Calculated properties

According to MACE-MPA-0 (machine-learned potential), the point defect V_O× (4-fold site) in Ir2Pb2O7 pyrochlore (44-atom cell, from the pure elements) has a formation enthalpy of 0.34 eV.
At the PET-OMat-S (machine-learned potential) level, the point defect Hg_Te× in trigonal Hg3S2Te (space group P3m1) (24-atom cell, from the pure elements) shows a formation enthalpy of 0.96 eV.
According to DFT (PBEsol), a (11-20)-oriented AlB2-type scandium diboride surface (7.8 Å film) has a mean nearest-neighbor separation of 1.960 Å, a film thickness (nucleus to nucleus) of 6.411 Å and a minimum nearest-neighbour distance of 1.625 Å.
According to DFT (PBE), a (11-20)-oriented rhombohedral Mn2NiAuSb2 surface (space group R3m) (6.4 Å film) has a D(E) averaged from about 0.2 eV below to about 0.2 eV above EF of 0.497 states/eV per atom, a spin polarization ratio near the Fermi energy of 7.91 % and a largest single-site spin moment (m_max) of 4.232 μ_B.
According to DFT (PBE), a (111)-oriented cubic Ag3Pt surface (space group Pm-3m) (6.9 Å film) (remark: doubtful: it includes the strain energy of another functional's geometry) has an E_surf of 0.84 J m⁻².
According to DFT (PBEsol), a (11-20)-oriented wurtzite zinc monosulfide surface (space group P63mc) (5.7 Å film) has a mean nearest-neighbor separation of 2.264 Å, a film thickness (nucleus to nucleus) of 4.023 Å and a minimum nearest-neighbour distance of 2.237 Å.
At the DFT (PBE) level, the point defect Sr_Na in monoclinic caustic soda (1 in 16) (remark: doubtful) shows a total magnetic moment per cell of 0.092 μ_B and a largest single-site spin moment (m_max) of 0.002 μ_B.
At the HSE06@PBE level, a (100)-oriented orthorhombic Cd2HgSSe2 surface (space group Imm2) (4.3 Å film) shows an ionisation energy of 6.17 eV.
According to rVV10, Hg3Bi2S2Cl8 (space group C2/m) has a bulk modulus B of 31 GPa.
According to DFT (PBEsol), the point defect Cu_Zn (site 2 of 2) in orthorhombic CdZn3O4 (space group Amm2) (8.33% Cu) has a total magnetic moment per cell of 1.06 μ_B and a largest single-site spin moment (m_max) of 0.564 μ_B.
According to r2SCAN+D4, a neutral N vacancy (site 4 of 4) in MgZnSi2N4 (space group P21) (32-atom cell) has a total magnetic moment per cell of 1 μ_B and a largest single-site spin moment (m_max) of 0.155 μ_B.
At the MACE-MPA-0 (machine-learned potential) level, triclinic Al3In2GaN6 (space group P1) shows a bulk modulus B of 166 GPa.
According to DFT (PBE), a (100)-oriented orthorhombic hafnium zirconate surface (space group Pmmn) (7.1 Å film) has an electron affinity χ of 2.21 eV.
At the DFT (r2SCAN) level, the point defect B_i× in B2 CoFe (space group Pm-3m) (32-atom cell, Co-rich) (remark: doubtful: it includes the strain energy of another functional's geometry) shows a formation enthalpy of 2.54 eV.
According to DFT (PBE), the (100) surface of TiNbGe2Si2 (space group C2) (6.4 Å film) (remark: doubtful: it includes the strain energy of another functional's geometry) has an E_surf of 1.65 J m⁻².
According to DFT (r2SCAN), monoclinic HfNiSi4 (space group C2/m) has a D(E) averaged from about 0.4 eV below to about 0.4 eV above EF of 0.292 states/eV per atom.